DFT-r2SCAN predicts that Cs2RbNpO5 (Immm, No. 71) has an average Cs Bader charge of 0.85 e, an average Rb Bader charge of 0.88 e, an average Np Bader charge of 2.89 e and an average O Bader charge of -1.09 e.

DFT-r2SCAN predicts that CmAlH6 (R-3m) has a Bader partial charge averaged over Cm sites of 1.85 e, an average Al Bader charge of 2.36 e and an average H Bader charge of -0.70 e.

DFT-r2SCAN gives Sc5HfAl4 (P4/mmm, No. 123) an average Sc Bader charge of 1.27 e, an average Hf Bader charge of -0.98 e and an average Al Bader charge of -1.34 e.

DFT-r2SCAN predicts that Hf8MnPd3 (P4/mmm, No. 123) has an average Mn Bader charge of -0.76 e and an average Pd Bader charge of -1.50 e.

DFT-r2SCAN predicts that Ta3Sb (P4/mmm) has an average Ta Bader charge of 0.29 e and an average Sb Bader charge of -0.88 e.

DFT-r2SCAN predicts that MgAu8Zn2 (C2/m) has an average Mg Bader charge of 1.66 e, an average Au Bader charge of -0.38 e and an average Zn Bader charge of 0.67 e.

r2SCAN+rVV10 gives Ta3MoSe2S6 (Imm2) an average Ta Bader charge of 1.85 e, an average Mo Bader charge of 1.13 e, an average Se Bader charge of -0.59 e and an average S Bader charge of -0.91 e.

DFT-r2SCAN gives BaGd2ZnO5 (Pnma, No. 62) an average Ba Bader charge of 1.55 e, an average Gd Bader charge of 2.10 e, an average Zn Bader charge of 1.23 e and an average O Bader charge of -1.40 e.

DFT-r2SCAN gives VNi12Al3 (P4/mmm) an average V Bader charge of 1.17 e, an average Ni Bader charge of -0.61 e and an average Al Bader charge of 2.04 e.

DFT-r2SCAN predicts that Hf2ZrO (Pnna, No. 52) has an average Hf Bader charge of 0.36 e, an average Zr Bader charge of 0.79 e and an average O Bader charge of -1.51 e.

DFT-r2SCAN predicts that YMgIr4 (F-43m, No. 216) has an average Y Bader charge of 1.78 e, an average Mg Bader charge of 1.65 e and an average Ir Bader charge of -0.86 e.

r2SCAN+U gives Ca2ZrMoO6 (P2_1/c, No. 14) an average Ca Bader charge of 1.60 e, an average Zr Bader charge of 2.63 e, an average Mo Bader charge of 2.36 e and an average O Bader charge of -1.36 e.

DFT-r2SCAN gives Au2AgSn (Pmmn, No. 59) an average Au Bader charge of -0.44 e, an average Ag Bader charge of 0.17 e and an average Sn Bader charge of 0.70 e.

DFT-r2SCAN predicts that La5As2O10Cl (C2/m, No. 12) has an average La Bader charge of 2.17 e, an average As Bader charge of 1.71 e, an average O Bader charge of -1.34 e and an average Cl Bader charge of -0.82 e.

DFT-r2SCAN gives Mn5Rh6Sn (Immm, No. 71) an average Mn Bader charge of 0.83 e, an average Rh Bader charge of -0.81 e and an average Sn Bader charge of 0.68 e.

DFT-r2SCAN gives ScW4Mo5 (P4/mmm, No. 123) an average Sc Bader charge of 1.32 e, an average W Bader charge of -0.07 e and an average Mo Bader charge of -0.20 e.

DFT-r2SCAN predicts that LaCoSn3 (I4mm, No. 107) has an average La Bader charge of 1.46 e, an average Co Bader charge of -0.59 e and an average Sn Bader charge of -0.29 e.

r2SCAN+rVV10 gives C11H5F4NO (P-1, No. 2) an average C Bader charge of 0.37 e, an average H Bader charge of 0.25 e, an average O Bader charge of -1.26 e, an average N Bader charge of -1.34 e and an average F Bader charge of -0.67 e.

DFT-r2SCAN gives Ba8Pt3Au2 (C2/m, No. 12) an average Ba Bader charge of 1.05 e, an average Pt Bader charge of -1.75 e and an average Au Bader charge of -1.59 e.

DFT-r2SCAN predicts that LiAg2PO4 (I-4, No. 82) has an average Li Bader charge of 0.90 e, an average Ag Bader charge of 0.66 e, an average P Bader charge of 3.85 e and an average O Bader charge of -1.52 e.

DFT-r2SCAN gives Sc3Au11 (Immm, No. 71) an average Sc Bader charge of 1.74 e and an average Au Bader charge of -0.47 e.

DFT-r2SCAN gives V3W4Mo (P4/mmm) an average V Bader charge of 0.75 e, an average W Bader charge of -0.57 e and an average Mo Bader charge of 0.01 e.

DFT-r2SCAN gives Sr2RhIrZn6 (R-3m) an average Sr Bader charge of 1.44 e, an average Rh Bader charge of -1.15 e, an average Ir Bader charge of -1.51 e and an average Zn Bader charge of -0.04 e.

r2SCAN+rVV10 predicts that NaBaScBr6 (P-31c) has an average Na Bader charge of 0.87 e, an average Ba Bader charge of 1.60 e, an average Sc Bader charge of 1.95 e and an average Br Bader charge of -0.74 e.

r2SCAN+rVV10 gives TaNi2Te2Se (P2_1/m, No. 11) an average Ni Bader charge of -0.11 e, an average Ta Bader charge of 1.49 e, an average Te Bader charge of -0.28 e and an average Se Bader charge of -0.70 e.

DFT-r2SCAN predicts that gamma-SnF2 has an average Sn Bader charge of 1.61 e and an average F Bader charge of -0.80 e.

DFT-r2SCAN predicts that Au5Ge2Sb2 (C2/m, No. 12) has an average Au Bader charge of -0.43 e, an average Ge Bader charge of 0.59 e and an average Sb Bader charge of 0.49 e.

r2SCAN+rVV10 predicts that RbLaS2 (R-3m, No. 166) has an average Rb Bader charge of 0.80 e, an average La Bader charge of 1.93 e and an average S Bader charge of -1.36 e.

DFT-r2SCAN gives Ca3Cr2H12 (P-3m1, No. 164) an average Ca Bader charge of 1.55 e, an average Cr Bader charge of 1.16 e and an average H Bader charge of -0.58 e.

DFT-r2SCAN gives Ru3Sn7 (Im-3m) an average Ru Bader charge of -0.83 e and an average Sn Bader charge of 0.35 e.

DFT-r2SCAN gives BaAg6Zn6 (Immm, No. 71) an average Ba Bader charge of 1.21 e, an average Ag Bader charge of -0.24 e and an average Zn Bader charge of 0.04 e.

DFT-r2SCAN gives BaAuSeF (Cmme) an average Ba Bader charge of 1.61 e, an average Au Bader charge of -0.05 e, an average Se Bader charge of -0.70 e and an average F Bader charge of -0.86 e.